Calculated properties

## InP, complex formed by a P vacancy and H in an interstitial position, charge state +1, total spin 1/2, point group approx. Cs
DD-PBE0 on HSE06 geometries results
remark: this charge is never the stable one
total hydrogen spin population: 0.09 electrons
total indium spin population: 0.56 electrons
total phosphorus spin population: 0.34 electrons